First-principles data

tetragonal Ca2Rh5InSi2 (P4/mbm, #127) by r2SCAN -> hyperbolic window width 0.00 eV, mean interband ε″ (800–2500 nm) 30
rhombohedral Mg2GaAl3 (R-3m, #166) by r2SCAN -> enthalpy of formation -0.03 eV/atom
rhombohedral Cs6NpO6 (R-3, #148) by r2SCAN -> V/N 25.0 Å³ per atom
orthorhombic Pd2P (Pnma, #62) by r2SCAN -> optical absorption per unit volume of a small spherical particle in water between 400 and 700 nm 19 μm²/μm³, optical absorption per unit volume of a small spherical particle in water between 700 and 1350 nm 5.5 μm²/μm³
tetragonal ScMn2Pd9 (P4/mmm, #123) by r2SCAN -> average Bader charge of Sc 1.67 e, average Bader charge of Mn 0.97 e, average Bader charge of Pd -0.40 e
orthorhombic SrMg5Ni2 (Immm, #71) by r2SCAN -> average Bader charge of Sr 1.32 e, average Bader charge of Mg 1.15 e, average Bader charge of Ni -3.53 e
cubic PuO3 (Pm-3m, #221) by r2SCAN+U -> average Bader charge of Pu 2.79 e, average Bader charge of O -0.93 e
SrPt3Ga4 (P4/mmm) by r2SCAN -> average volume of strontium atoms by Bader partitioning 18.1 Å^3, average volume of platinum atoms by Bader partitioning 25.6 Å^3, average volume of gallium atoms by Bader partitioning 14.4 Å^3